Computed values

| Crystal | Symmetry | Theory | Remark | Result |
|---|---|---|---|---|
| monoclinic Rb4WO5 | No. 8 | r2SCAN | without LO-TO splitting | maximum zone-center phonon frequency (no LO-TO splitting) 854 1/cm |
| orthorhombic CsAuO2 | No. 63 | G₀W₀@r²SCAN (with r²SCAN's spin-orbit coupling added) | - | computed smallest direct gap from G0W0 with spin-orbit coupling 4.41 eV; computed G0W0+SOC direct–fundamental gap difference 0.35 eV |
| LiGaSn | P-6m2 | r2SCAN | - | computed energy gap 0.00 eV |
| hexagonal ScRh5Ge3 | No. 176 | r2SCAN | - | volume per atom 15.3 Å³ per atom |
| Cs2TeO3 | P321 | r2SCAN | without LO-TO splitting | maximum zone-center phonon frequency (no LO-TO splitting) 764 1/cm |
| hexagonal LiCaP | No. 194 | PBEsol, harmonic | - | lowest Γ-point optical phonon frequency (PBEsol, negative if imaginary) 92 1/cm; PBEsol wavenumber of the highest mode at q = 0 with no LO-TO correction 469 1/cm; lowest cell-doubling zone-boundary phonon frequency from PBEsol (imaginary frequencies given as negative) -81 1/cm; largest imaginary phonon frequency from PBEsol (shown as negative, 0 if none) -81 1/cm; ω_max (PBEsol phonons) 495 1/cm |
| orthorhombic Cs2PoS2 | No. 71 | r2SCAN | - | computed energy gap 0.76 eV |
| NaOH·2H2O | Cm | r²SCAN+rVV10 | - | minimum optical vibrational frequency 88 1/cm; highest Γ-point phonon frequency including LO–TO splitting 3768 1/cm; in-phase vibration frequency of Na and its periodic replicas 185 1/cm |